Computed values

[DFT-PBE] (100) Cu2NiSn surface (Pmn21, no. 31), film thickness 8.5 Å: calculated band gap = 0.00 eV
[revPBE+D3(BJ)] (100) Cu2ZnPbS4 surface (I-4, no. 82), film thickness 5.5 Å: calculated lowest direct bandgap = 0.878 eV
[DFT-PBEsol] CoCuSn (P63/mmc): formation energy from the elements = 0.11 eV atom⁻¹
[GLLB-SC] WMoS2Te2 (Cm): electron effective mass m* = 0.58 m₀
[rev-vdW-DF2] (100) Li2AgCd surface (F-43m, no. 216), film thickness 11.4 Å: workfunction = 3.91 eV
[DFT-PBEsol] WSnSe4 (P-6m2), Sb substituting for Se (next to 3 W), 25% Sb (remark: doubtful: the average over energy may be far from the value at the Fermi level itself, and can even change the other way): mean density of states in a window of roughly ±0.4 eV centred on E_F = 0.380 states/eV per atom
[HSEsol] β-InSe (P63/mmc, no. 194), In-site Pb, dopant: Pb, 6.25% (remark: doubtful: the step to a band edge, which was taken from another method's bands, may not hold here): calculated HOMO-LUMO gap = 0.000 eV
[DFT-PBE] (001) Na2CuInP2 surface (P-4m2, no. 115), film thickness 14.2 Å: surface energy per unit area = 0.24 J/m2